DFT results

With r2SCAN+rVV10, we obtain for H_ad–Cr_Mo complex, free-standing 2H-phase MoS2 single layer a preferred charge state when the Fermi level lies at the middle of the band gap of 0.00 e.

With r2SCAN+rVV10, we obtain for N on S's site in free-standing monolayer WS2 (2H) under 2% biaxial compression a preferred charge state when the Fermi level lies at the middle of the band gap of -1 e.

With dielectric-dependent range-separated hybrid r2SCAN, we obtain for Pd substitutional at the W site of freestanding single-layer 2H-WSe2 (remark: a charge is only barely stable) a preferred charge state when the Fermi level lies at the middle of the band gap of 0.00 e, a stable charge state, max. of 1 e and a q_min (stable charge states) of -2 e.